compound & symmetry & theory & remark & E$_{form}$ [eV per atom] \\
\hline
3R-CuInO$_2$ & - & MACE-MPA-0+D3(BJ) (machine-learned potential) & - & -1.27 \\
orthorhombic AuHg$_3$SO & Pmm2 & PBE+D3(BJ) & - & -0.02 \\
SnGeS4 & I-4 & PET-OMat-S (machine-learned potential) & - & -0.33 \\
rhombohedral sodium lanthanum telluride (NaLaTe$_2$) & R-3m & DFT (LDA) & doubtful: it includes the strain energy of another functional's geometry & -1.34 \\
monoclinic ZrSiGe$_2$O$_8$ & P2/m & MACE-MPA-0 (machine-learned potential) & - & -2.37 \\
tetragonal ordered Ba$_{0.5}$Sr$_{0.5}$Sb$_3$ & P4/mmm & DFT-PBEsol & - & -0.45 \\
trigonal barium strontium tantalum oxide (Ba$_3$SrTa$_2$O$_9$) & P-3m1 & DFT-PBEsol & - & -3.07 \\
Sn3PtSe2S6 & R-3m & PET-OMat-S (machine-learned potential) & - & -0.39 \\